Computed values

- Ga1 In2 P3 Y6 (C2/m), -0.5% equibiaxial strain in (010): DFT-LDA electronic density of states near the Fermi level (within about 0.4 eV) 0.514 states/eV per atom
- Al1 Sn3 Ta2 (Fmm2): r2SCAN-L electronic density of states near the Fermi level (within about 0.4 eV) 0.523 states/eV per atom
- Mo1 S1 Se1 (Pnma), at the lattice parameters of ZrSSe: r2SCAN-L electronic density of states near the Fermi level (within about 0.4 eV) 0.907 states/eV per atom
- Co3 Ni1 Sc6 Zn2 (I4mm): HISS electronic density of states near the Fermi level (within about 0.4 eV) 0.391 states/eV per atom, near-EF spin polarization 38.72 %, highest spin moment of any atom 1.730 Bohr magnetons